According to DFT (r2SCAN), Ga2SbAs (space group No. 122) has a slope of E_g(T) at T = 300 K of -0.38 meV/K, a zero-point renormalization of the band gap of -56 meV, a band gap renormalization at 300 K of -135 meV, a temperature-induced bandgap shift from 0 K to 300 K of -79 meV and a ⟨ε_∞⟩ of 13.50.
According to DFT (r2SCAN), GaAlN2 (space group No. 26) (at a temperature of 300 K) has a size of cubic forces relative to harmonic forces in per cent for classical thermal motion of 13, a Γ_4ph as a percentage of Γ_total for heat-carrying phonons of 2 and a Wigner coherence term as a percentage of total κ_L of 0.00.
At the r²SCAN+rVV10 level, In3SbS2 (space group No. 31) shows a V/N of 24.5 Å³ per atom.
At the DFT (r2SCAN) level, BiB2O4(OH) (space group P31) shows a stiffness matrix element C11 of 194 GPa, a stiffness matrix element C12 of 55.5 GPa, a stiffness matrix element C13 of 65.5 GPa, a stiffness matrix element C33 of 149 GPa, a stiffness matrix element C44 of 40.0 GPa and a stiffness matrix element C14 of -0.6 GPa.
According to DFT (r2SCAN), RhAsS (space group Pca21) has a vibrational free energy at 50 K of 46 meV per atom, a vibrational free energy at 100 K of 45 meV per atom, a vibrational free energy at 200 K of 34 meV per atom, a vibrational free energy at 298 K of 14 meV per atom, a vibrational free energy at 600 K of -88 meV per atom and a vibrational free energy at 1000 K of -281 meV per atom.
At the r²SCAN+SOC level, positive charge carriers (holes) in magnesium indium telluride (MgIn2Te4) (space group No. 82) shows a maximum power factor divided by relaxation time at 300 K of 7.0 ×10¹⁰ W/(m K² s), a maximum power factor divided by relaxation time at 600 K of 20 ×10¹⁰ W/(m K² s) and a maximum power factor divided by relaxation time at 900 K of 35 ×10¹⁰ W/(m K² s).
According to DFT (r2SCAN), LiGaGe-type lithium zinc antimonide has a mass-specific isochoric heat capacity at 298 K of 0.366 J g⁻¹ K⁻¹.
At the DFT (r2SCAN) level, B2SeS2 (space group I41md) shows a vibrational free energy at 50 K of 75 meV per atom, a vibrational free energy at 100 K of 74 meV per atom, a vibrational free energy at 200 K of 66 meV per atom, a vibrational free energy at 298 K of 51 meV per atom, a vibrational free energy at 600 K of -28 meV per atom and a vibrational free energy at 1000 K of -187 meV per atom.